the reaction SiH3N(C(CH3)(NCH(CH3)2))(CH(CH3)2)* → iPr-amd* + SiH3* on Ni/Si-terminated NiSi(111), iPr-amd: N,N'-diisopropylacetamidinate; rev-vdW-DF2; length of the breaking N-Si bond in the transition state: 2.31 Å; absolute value of the transition-state imaginary frequency, frozen slab: 157 1/cm; net charge on the adsorbate at the saddle point (Bader partitioning): -0.62 e; zero-point energy contribution to the forward activation barrier: -0.08 eV
the reaction SiI2N(C(CH3)(NCH3))(CH3)* → Me-amd* + SiI2* on Co/Si-terminated CoSi(100), Me-amd: N,N'-dimethylacetamidinate; rev-vdW-DF2 (remark: further bonds break past the saddle); length of the breaking N-Si bond in the transition state: 2.37 Å; absolute value of the transition-state imaginary frequency, frozen slab: 71 1/cm; net charge on the adsorbate at the saddle point (Bader partitioning): -0.51 e; zero-point energy contribution to the forward activation barrier: -0.04 eV
SiHN(CH₃)₂* → N(CH₃)₂* + SiH* on Si-terminated IrSi(011) (b < a < c); rev-vdW-DF2; length of the breaking N-Si bond in the transition state: 2.64 Å; absolute value of the transition-state imaginary frequency, frozen slab: 142 1/cm; net charge on the adsorbate at the saddle point (Bader partitioning): 0.25 e; zero-point energy contribution to the forward activation barrier: -0.06 eV
SiI₂N(CH₃)₂(a) → N(CH₃)₂(a) + SiI₂(a) at the Si-terminated TaSi₂(101̄2) surface; rev-vdW-DF2; length of the breaking N-Si bond in the transition state: 2.74 Å; absolute value of the transition-state imaginary frequency, frozen slab: 142 1/cm; net charge on the adsorbate at the saddle point (Bader partitioning): -0.89 e; zero-point energy contribution to the forward activation barrier: -0.05 eV